Calculated properties

SevenNet-0 (machine-learned potential) predicts that ordered Mg0.25Cd0.75O (space group No. 65) (Immm-type ordering) has an energy relative to the Cmmm ordering of 0.000 meV/atom.